First-principles data

According to r2SCAN, Nb₃PdS₆ (niobium palladium sulfide) (space group R-3) has an E_f of -1.08 eV atom⁻¹.